crystal, symmetry, functional, result
Cs4OF2, Pbam, r2SCAN+rVV10, mean Bader basin volume (Cs) 35.2 Å³; mean Bader basin volume (O) 18.5 Å³; mean Bader basin volume (F) 18.2 Å³
PuSb, Fm-3m, r2SCAN+rVV10, mean Bader basin volume (Pu) 23.9 Å³; mean Bader basin volume (Sb) 39.3 Å³
CuZnSi2O6, C2/c, r2SCAN+U, mean Bader basin volume (Cu) 9.2 Å³; mean Bader basin volume (Zn) 10.7 Å³; mean Bader basin volume (Si) 2.8 Å³; mean Bader basin volume (O) 14.2 Å³
Rb4CeDy3S8, R-3m, r2SCAN+rVV10, mean Bader basin volume (Rb) 27.3 Å³; mean Bader basin volume (Ce) 20.2 Å³; mean Bader basin volume (Dy) 16.0 Å³; mean Bader basin volume (S) 32.9 Å³
La2MnPt4Sb3, P-4m2, r²SCAN, mean Bader basin volume (La) 22.6 Å³; mean Bader basin volume (Mn) 13.7 Å³; mean Bader basin volume (Pt) 24.6 Å³; mean Bader basin volume (Sb) 21.3 Å³
Cs2RbCoCl6, Fm-3m, r2SCAN+U+rVV10, mean Bader basin volume (Cs) 39.2 Å³; mean Bader basin volume (Rb) 24.7 Å³; mean Bader basin volume (Co) 8.6 Å³; mean Bader basin volume (Cl) 30.8 Å³
LaGa4Al2, Immm, r²SCAN, mean Bader basin volume (La) 22.8 Å³; mean Bader basin volume (Ga) 23.2 Å³; mean Bader basin volume (Al) 13.3 Å³
Sc5NiIn4, P4/mmm, r²SCAN, mean Bader basin volume (Sc) 13.1 Å³; mean Bader basin volume (Ni) 22.1 Å³; mean Bader basin volume (In) 30.5 Å³
Sc2CoPtGa4, Amm2, r²SCAN, mean Bader basin volume (Sc) 11.3 Å³; mean Bader basin volume (Co) 16.2 Å³; mean Bader basin volume (Pt) 23.8 Å³; mean Bader basin volume (Ga) 16.7 Å³
MgRh2Zn2Ga2, R-3m, r²SCAN, mean Bader basin volume (Mg) 5.2 Å³; mean Bader basin volume (Rh) 20.5 Å³; mean Bader basin volume (Zn) 14.1 Å³; mean Bader basin volume (Ga) 15.1 Å³
YMn2Al2C, P4/mmm, r²SCAN, mean Bader basin volume (Y) 15.8 Å³; mean Bader basin volume (Mn) 15.0 Å³; mean Bader basin volume (Al) 15.3 Å³; mean Bader basin volume (C) 12.5 Å³
Cs2NpO2Cl4, C2/m, r2SCAN+U, mean Bader basin volume (Cs) 38.3 Å³; mean Bader basin volume (Np) 15.9 Å³; mean Bader basin volume (O) 19.5 Å³; mean Bader basin volume (Cl) 33.6 Å³